First-principles data

We ran DD-RSH-CAM on In-site Rh in ordered In0.25Al0.75P (space group P-43m) (an ordered alloy) and found that its distance from the Rh atom to its nearest neighbour, P (charge -1) is 2.38 Å, its displacement of the Rh atom from the lattice site (charge -1) is 0.00 Å, its distance from the Rh atom to its nearest neighbour, P (charge -2) is 2.35 Å and its displacement of the Rh atom from the lattice site (charge -2) is 0.18 Å.